DFT results

With r2SCAN+rVV10, we obtain for HfGe (Pnma) an energy width of the hyperbolic regime of 0.00 eV, a CIELAB chroma of 4, a lightness L* of 76, a CIE a* of 1, a colour coordinate b* of 4 and a smallest principal plasma frequency ħω_p of 2.56 eV.